PBEsol gives Rh2NiInC [P4/mmm] a D(E) averaged from about 0.4 eV below to about 0.4 eV above E_F of 0.584 states/eV per atom, a G_H of 67.92 GPa, a VRH-averaged elastic modulus E of 185.6 GPa, a stiffness matrix element C11 of 383.3 GPa, a stiffness matrix element C12 of 172.8 GPa and a stiffness matrix element C13 of 163.5 GPa. r2SCAN gives a neutral vacant ruthenium site in Ba₂TiRuO₆ [Fm3̄m, cubic] (40-atom cell) (remark: doubtful: the average over energy may be far from the value at the Fermi level itself, and can even change the other way) a D(E) averaged from about 0.4 eV below to about 0.4 eV above E_F of 0.505 states/eV per atom. PBEsol gives a bismuth substitutional on tin (site 1 of 2) in ordered Sn₀.₂Ge₀.₈ [Cm, monoclinic] (1 in 6) a D(E) averaged from about 0.4 eV below to about 0.4 eV above E_F of 0.174 states/eV per atom. r2SCAN gives a ruthenium substitutional on cobalt in La₆IrCo [R3̄, rhombohedral] (1 in 4) a D(E) averaged from about 0.4 eV below to about 0.4 eV above E_F of 1.039 states/eV per atom. PBEsol gives a gold substitutional on nickel in Ni₄AgIn [F4̄3m, cubic] (1 in 16) (remark: not the ground state; doubtful) a D(E) averaged from about 0.4 eV below to about 0.4 eV above E_F of 1.032 states/eV per atom. HSE06 gives a tin substitutional on titanium in Ti₃Ag₃S₈ [R3̄m, rhombohedral] (1 in 6) a D(E) averaged from about 0.4 eV below to about 0.4 eV above E_F of 0.182 states/eV per atom. PBEsol predicts that a neutral Ti-on-Co antisite (site 4 of 4) in TiTa2NbCo8 [Pmm2] (24-atom cell) has a D(E) averaged from about 0.4 eV below to about 0.4 eV above E_F of 1.317 states/eV per atom, a cell spin magnetic moment of 0.001 μ_B and a largest on-site spin moment of 0.000 μ_B. HSE06 predicts that V₇Ge [Pm3̄, cubic] has a D(E) averaged from about 0.4 eV below to about 0.4 eV above E_F of 0.664 states/eV per atom. PBEsol predicts that TiTaCo₃Cu [R3m, rhombohedral] has a D(E) averaged from about 0.4 eV below to about 0.4 eV above E_F of 1.340 states/eV per atom. r2SCAN gives a neutral vacant zirconium site (site 2 of 2) in Zr₃Pd₃Zn₂Al [Amm2, orthorhombic] (27-atom cell) a D(E) averaged from about 0.4 eV below to about 0.4 eV above E_F of 0.667 states/eV per atom. vdW-DF3-opt1 predicts that Zn2Sn2PBiSb2 [C2] has a D(E) averaged from about 0.4 eV below to about 0.4 eV above E_F of 0.080 states/eV per atom. LDA gives TaSn₂ [Fddd, orthorhombic] a D(E) averaged from about 0.4 eV below to about 0.4 eV above E_F of 0.514 states/eV per atom. optB86b-vdW gives Mg₂Rh₂Al [P4/mbm, tetragonal] a D(E) averaged from about 0.4 eV below to about 0.4 eV above E_F of 0.282 states/eV per atom. vdW-DF3-opt1 gives Na substituting for Co in CoSn2 [I4/mcm] (1 in 8) a D(E) averaged from about 0.4 eV below to about 0.4 eV above E_F of 0.594 states/eV per atom. r2SCAN+D3(BJ)-ATM gives Sr2Cu3O5 [Cmmm] a D(E) averaged from about 0.4 eV below to about 0.4 eV above E_F of 0.252 states/eV per atom. mTASK gives Pb substituting for Ga in Ta2Fe3Ga [P63/mmc] (1 in 6) a D(E) averaged from about 0.4 eV below to about 0.4 eV above E_F of 0.663 states/eV per atom, a spin polarization ratio near the Fermi energy of 33.66 %, a cell spin magnetic moment of 33.98 μ_B and a largest on-site spin moment of 2.543 μ_B.